crystal  theory  Hirshfeld charge of Ir in the first product [e]  new N–H bond length in the second product [Å]  Mayer bond order between the newly bonded N and H atoms in the second product  Hirshfeld charge of the nitrogen atom in the second product [e]
gas-phase abstraction Ir(EtCp)(CO)2 + NH2 → Ir(cyclo[C(CHCH3)CHCHCHCH])(CO)2 + NH3  ωB97X-D3(BJ)  0.05  1.01  1.00  -0.33